LAK on r2SCAN geometries run on a-InGaZnO4 (cooling rate 270 K/ps), Zn atom (bonded to 4 O; 2.84 Å from the defect) at interstitial H (charge -1; as a hydroxyl; nearest metals In at 2.5 Å, In at 2.5 Å, In at 2.8 Å, Zn at 2.8 Å and In at 3.0 Å) (remark: such values missed their lab check; a learned potential made the glass; metals trap two of the electrons, and in HSE06 such forms are almost never as stable as charge +1) finished: ⁶⁷Zn NMR quadrupolar coupling parameter C_Q = 26.0 MHz
r2SCAN-D4//ωB97X-D3(BJ) run on the gas-phase dissociation SiCpF2 → SiCpF + F (remark: not checked against measurements) finished: BDE at 0 K = 4.52 eV
B2GP-PLYP-D3(BJ)//ωB97X-D3(BJ) run on gas-phase CCl3Br fragmenting into CCl2Br and atomic chlorine (remark: not checked against measurements) finished: BDE at 0 K = 2.81 eV
DD-PBE0 run on an interstitial O2 molecule in amorphous In-Ga oxide (In:Ga = 1:2), at a site beside a void where it rests at charge 0 as a triplet O2 molecule, with O bonded to Ga at 2.26 Å, and O bonded to no metal (remark: a learned potential made the glass; not checked against measurements, and a related check on crystals missed; one site in one model) finished: (2-/0) defect level below the bottom of the conduction band = 1.28 eV, (-/0) defect level below the bottom of the conduction band = 1.70 eV, (2-/-) defect level below the bottom of the conduction band = 0.86 eV
r2SCAN+rVV10 run on beryllium-doped ZrO2, monoclinic P21/c polymorph, 3.12% cation-site substitution, 1.56% of O sites vacant as compensation, +2% biaxial strain relative to the polar phase's (111) plane, lowest-energy orientation for this phase, one Zr31BeO63 SQS cell (remark: not checked against measurements) finished: average low-frequency dielectric constant at constant strain = 21.1, static ε^S33 in the film frame, long axis at ~55° and twofold axis at ~55° to the film normal, normal within the obtuse monoclinic angle = 21.3, average ion-clamped dielectric constant ε∞ = 4.96, smallest principal component of the clamped static dielectric tensor = 18.7, second-largest principal static permittivity at constant strain = 21.9, maximum principal static dielectric constant, strain-clamped = 22.8
RPBE run on the coincidence interface of NiAl(110) with O-terminated α-quartz SiO2(0001), matched at 15:8 surface cells, rotated by 30°, SiO2 strained by 2.9% and 0.8% (remark: the same calculation in r2SCAN missed its lab check; an idealized interface; a lower structure may exist; the partner has distorted; the bare oxygen-rich face may have a lower form; its electronic or magnetic state is unsure) finished: ideal work of separation, with no transfer of interfacial atoms between the faces = 4.60 J m⁻²
ωB97M-V/SMD//B3LYP-D4 run on second intermediate in the aqueous cleavage of the Si-Si bond of SiHF2-SiH3 (a cluster model of silicon) by HF2⁻, 3 further explicit waters, etchant at 1 mol/L, associative path; at this point: adduct finished: Wiberg bond order (WBO) of the silicon–silicon bond to the leaving group = 0.80, IAO atomic charge at the Si centre = 1.42 e, IAO charge on the leaving Si = 0.20 e
rev-vdW-DF2 run on Sn in place of one Si atom 1.5 Å below the Si-terminated CoSi2(111) surface (remark: metastable, as the impurity lies lower away from the site) finished: signed vertical distance of Sn above the clean slab's top atoms = -1.41 Å, distance of Sn from the ideal lattice position = 0.05 Å, r(Sn–nearest Co) = 2.44 Å, r(Sn–nearest Si) = 2.73 Å, Bader charge of the tin atom = 0.51 e, largest atomic displacement in the host lattice = 0.21 Å
RPBE//r2SCAN+rVV10 run on H-covered Al(111) at a coverage of 3.6 H atoms/nm², starting from the clean surface, removal of one surface atom as AlH(g), lateral cell area of 0.83 nm² (remark: not checked against measurements; an upper bound) finished: minimum removal energy over the sites sampled, any ligands coming from the surface = 2.61 eV
ωB97M-V//PBE0-D3(BJ) run on gaseous Ru(C6H6)(cod), cod: 1,5-cyclooctadiene finished: ground-state spin multiplicity, M = 2S + 1 = 1
HSE06-D3//r2SCAN+rVV10 run on GaEt3 adsorbed on Si(100)-(2×1), with one OH and one H on each dimer, and every OH on the same side of the row, associative (non-dissociative) adsorption at 0.85 nm⁻² (remark: not checked against measurements) finished: adsorbate binding energy Eb (more negative = stronger binding) = -1.04 eV
optB88-vdW//rev-vdW-DF2 run on reaction Mo((CH3)3CN)2(N(CH3)2)2* → Mo((CH3)3CN)2(N(CH3)2)* + N(CH3)2* on Si-terminated tetragonal MoSi2(112) precovered with 15.7 Si per nm², simulation cell of 1.65 nm² in the surface plane (remark: the same calculation in rev-vdW-DF2 missed its lab check on clean surfaces' barriers; the surface itself rearranges; the layer rearranges into a lower form than its reference; the search may have missed a lower arrangement of the layer; the layer is metastable) finished: activation barrier relative to the adsorbed reactant = 0.23 eV, transition-state level on the energy profile, with the gas-phase reactant as zero = -3.15 eV